Simulation summary

binary-encounter-Bethe (BEB) theory on Hartree-Fock orbitals with an ωB97M-V threshold predicts that gaseous Ir(EtCp)(C2H4) (name: (ethylcyclopentadienyl)(ethylene)iridium) (remark: not checked against measurements; Hartree-Fock's electronic state may differ from DFT's) has a total electron-impact ionization cross section at 8 eV of 0.281 Å², a total electron-impact ionization cross section at 10 eV of 0.973 Å², a total electron-impact ionization cross section at 12 eV of 2.42 Å², a total electron-impact ionization cross section at 15 eV of 5.19 Å², a total electron-impact ionization cross section at 20 eV of 10.9 Å² and a total electron-impact ionization cross section at 30 eV of 19.2 Å².

binary-encounter-Bethe (BEB) theory on Hartree-Fock orbitals with an ωB97M-V threshold predicts that gaseous InEt(hmds) (name: (bis(trimethylsilyl)amido)(ethyl)indium) (remark: not checked against measurements) has a total electron-impact ionization cross section at 8 eV of 0.238 Å², a total electron-impact ionization cross section at 10 eV of 0.699 Å², a total electron-impact ionization cross section at 12 eV of 1.66 Å², a total electron-impact ionization cross section at 15 eV of 4.53 Å², a total electron-impact ionization cross section at 20 eV of 12.6 Å² and a total electron-impact ionization cross section at 30 eV of 23.8 Å².

binary-encounter-Bethe (BEB) theory on Hartree-Fock orbitals with an ωB97M-V threshold predicts that gaseous WCp2H2 (name: bis(cyclopentadienyl)dihydridotungsten) (remark: not checked against measurements; Hartree-Fock's electronic state may differ from DFT's) has a total electron-impact ionization cross section at 8 eV of 0.682 Å², a total electron-impact ionization cross section at 10 eV of 1.49 Å², a total electron-impact ionization cross section at 12 eV of 3.53 Å², a total electron-impact ionization cross section at 15 eV of 6.65 Å², a total electron-impact ionization cross section at 20 eV of 12.5 Å² and a total electron-impact ionization cross section at 30 eV of 20.9 Å².

binary-encounter-Bethe (BEB) theory on Hartree-Fock orbitals with an ωB97M-V threshold predicts that gaseous Zn(EtCp)2 (name: bis(ethylcyclopentadienyl)zinc) (remark: not checked against measurements) has a total electron-impact ionization cross section at 8 eV of 0.166 Å², a total electron-impact ionization cross section at 10 eV of 1.46 Å², a total electron-impact ionization cross section at 12 eV of 3.05 Å², a total electron-impact ionization cross section at 15 eV of 6.01 Å², a total electron-impact ionization cross section at 20 eV of 13.0 Å² and a total electron-impact ionization cross section at 30 eV of 23.6 Å².

binary-encounter-Bethe (BEB) theory on Hartree-Fock orbitals with an ωB97M-V threshold predicts that gaseous GaMe(OH) (name: hydroxo(methyl)gallium) (remark: not checked against measurements) has a total electron-impact ionization cross section at 8 eV of 0.0323 Å², a total electron-impact ionization cross section at 10 eV of 0.302 Å², a total electron-impact ionization cross section at 12 eV of 0.577 Å², a total electron-impact ionization cross section at 15 eV of 1.23 Å², a total electron-impact ionization cross section at 20 eV of 2.91 Å² and a total electron-impact ionization cross section at 30 eV of 5.24 Å².

binary-encounter-Bethe (BEB) theory on Hartree-Fock orbitals with an ωB97M-V threshold predicts that gaseous InH2(NiPr2) (name: (diisopropylamido)dihydridoindium) (remark: not checked against measurements) has a total electron-impact ionization cross section at 8 eV of 0.0903 Å², a total electron-impact ionization cross section at 10 eV of 0.512 Å², a total electron-impact ionization cross section at 12 eV of 1.12 Å², a total electron-impact ionization cross section at 15 eV of 3.03 Å², a total electron-impact ionization cross section at 20 eV of 7.99 Å² and a total electron-impact ionization cross section at 30 eV of 15.2 Å².

binary-encounter-Bethe (BEB) theory on Hartree-Fock orbitals with an ωB97M-V threshold predicts that gaseous Ta(NEt2)2 (name: bis(diethylamido)tantalum) (remark: not checked against measurements; Hartree-Fock's electronic state may differ from DFT's) has a total electron-impact ionization cross section at 8 eV of 0.958 Å², a total electron-impact ionization cross section at 10 eV of 2.18 Å², a total electron-impact ionization cross section at 12 eV of 3.60 Å², a total electron-impact ionization cross section at 15 eV of 6.34 Å², a total electron-impact ionization cross section at 20 eV of 12.8 Å² and a total electron-impact ionization cross section at 30 eV of 22.3 Å².

binary-encounter-Bethe (BEB) theory on Hartree-Fock orbitals with an ωB97M-V threshold predicts that gaseous Al(NEtMe)3 (name: tris(ethylmethylamido)aluminium) (remark: not checked against measurements) has a total electron-impact ionization cross section at 8 eV of 0.0743 Å², a total electron-impact ionization cross section at 10 eV of 0.952 Å², a total electron-impact ionization cross section at 12 eV of 1.98 Å², a total electron-impact ionization cross section at 15 eV of 4.62 Å², a total electron-impact ionization cross section at 20 eV of 11.8 Å² and a total electron-impact ionization cross section at 30 eV of 22.7 Å².

binary-encounter-Bethe (BEB) theory on Hartree-Fock orbitals with an ωB97M-V threshold gives gaseous Nb(NtBu)H (name: (tert-butylimido)hydridoniobium) (remark: not checked against measurements; Hartree-Fock's electronic state may differ from DFT's) a total electron-impact ionization cross section at 8 eV of 0.296 Å², a total electron-impact ionization cross section at 10 eV of 0.830 Å², a total electron-impact ionization cross section at 12 eV of 1.86 Å², a total electron-impact ionization cross section at 15 eV of 3.96 Å², a total electron-impact ionization cross section at 20 eV of 8.14 Å² and a total electron-impact ionization cross section at 30 eV of 13.7 Å².

binary-encounter-Bethe (BEB) theory on Hartree-Fock orbitals with an ωB97M-V threshold gives gaseous Ge(NH2)3 (name: triamidogermanium) (remark: not checked against measurements) a total electron-impact ionization cross section at 8 eV of 0.0987 Å², a total electron-impact ionization cross section at 10 eV of 0.393 Å², a total electron-impact ionization cross section at 12 eV of 0.873 Å², a total electron-impact ionization cross section at 15 eV of 2.04 Å², a total electron-impact ionization cross section at 20 eV of 4.26 Å² and a total electron-impact ionization cross section at 30 eV of 7.60 Å².

binary-encounter-Bethe (BEB) theory on Hartree-Fock orbitals with an ωB97M-V threshold predicts that gaseous Fe(chd)(CO)2 (name: dicarbonyl(1,3-cyclohexadiene)iron) (remark: not checked against measurements; its ionization threshold is unsure; Hartree-Fock's electronic state may differ from DFT's; a ground state's spin is unsure) has a total electron-impact ionization cross section at 8 eV of 0.148 Å², a total electron-impact ionization cross section at 10 eV of 0.712 Å², a total electron-impact ionization cross section at 12 eV of 1.41 Å², a total electron-impact ionization cross section at 15 eV of 2.99 Å², a total electron-impact ionization cross section at 20 eV of 6.54 Å² and a total electron-impact ionization cross section at 30 eV of 13.0 Å².

binary-encounter-Bethe (BEB) theory on Hartree-Fock orbitals with an ωB97M-V threshold predicts that gaseous Sc(SH) (name: (sulfanyl)scandium) (remark: not checked against measurements; Hartree-Fock's electronic state may differ from DFT's; a ground state's spin is unsure; spin-contaminated) has a total electron-impact ionization cross section at 8 eV of 0.692 Å², a total electron-impact ionization cross section at 10 eV of 1.51 Å², a total electron-impact ionization cross section at 12 eV of 2.72 Å², a total electron-impact ionization cross section at 15 eV of 4.37 Å², a total electron-impact ionization cross section at 20 eV of 6.41 Å² and a total electron-impact ionization cross section at 30 eV of 8.35 Å².

binary-encounter-Bethe (BEB) theory on Hartree-Fock orbitals with an ωB97M-V threshold gives gaseous Sr(OH) (name: hydroxostrontium) (remark: not checked against measurements) a total electron-impact ionization cross section at 8 eV of 2.69 Å², a total electron-impact ionization cross section at 10 eV of 3.78 Å², a total electron-impact ionization cross section at 12 eV of 4.57 Å², a total electron-impact ionization cross section at 15 eV of 5.53 Å², a total electron-impact ionization cross section at 20 eV of 6.53 Å² and a total electron-impact ionization cross section at 30 eV of 7.28 Å².

binary-encounter-Bethe (BEB) theory on Hartree-Fock orbitals with an ωB97M-V threshold gives gaseous TiMe3 (name: trimethyltitanium) (remark: not checked against measurements; Hartree-Fock's electronic state may differ from DFT's) a total electron-impact ionization cross section at 8 eV of 0.0604 Å², a total electron-impact ionization cross section at 10 eV of 0.283 Å², a total electron-impact ionization cross section at 12 eV of 0.903 Å², a total electron-impact ionization cross section at 15 eV of 2.26 Å², a total electron-impact ionization cross section at 20 eV of 5.49 Å² and a total electron-impact ionization cross section at 30 eV of 9.66 Å².

binary-encounter-Bethe (BEB) theory on Hartree-Fock orbitals with an ωB97M-V threshold predicts that gaseous Ti(NMe2)2(OH) (name: bis(dimethylamido)(hydroxo)titanium) (remark: not checked against measurements; Hartree-Fock's electronic state may differ from DFT's) has a total electron-impact ionization cross section at 8 eV of 0.277 Å², a total electron-impact ionization cross section at 10 eV of 0.747 Å², a total electron-impact ionization cross section at 12 eV of 1.49 Å², a total electron-impact ionization cross section at 15 eV of 3.18 Å², a total electron-impact ionization cross section at 20 eV of 7.39 Å² and a total electron-impact ionization cross section at 30 eV of 13.9 Å².

binary-encounter-Bethe (BEB) theory on Hartree-Fock orbitals with an ωB97M-V threshold predicts that gaseous InH(NMe2)2 (name: bis(dimethylamido)hydridoindium) (remark: not checked against measurements) has a total electron-impact ionization cross section at 8 eV of 0.0817 Å², a total electron-impact ionization cross section at 10 eV of 0.612 Å², a total electron-impact ionization cross section at 12 eV of 1.38 Å², a total electron-impact ionization cross section at 15 eV of 3.09 Å², a total electron-impact ionization cross section at 20 eV of 7.17 Å² and a total electron-impact ionization cross section at 30 eV of 13.3 Å².

binary-encounter-Bethe (BEB) theory on Hartree-Fock orbitals with an ωB97M-V threshold predicts that gaseous AlH(vinyl) (name: hydrido(vinyl)aluminium) (remark: not checked against measurements) has a total electron-impact ionization cross section at 8 eV of 0.164 Å², a total electron-impact ionization cross section at 10 eV of 0.631 Å², a total electron-impact ionization cross section at 12 eV of 1.33 Å², a total electron-impact ionization cross section at 15 eV of 2.63 Å², a total electron-impact ionization cross section at 20 eV of 4.69 Å² and a total electron-impact ionization cross section at 30 eV of 7.27 Å².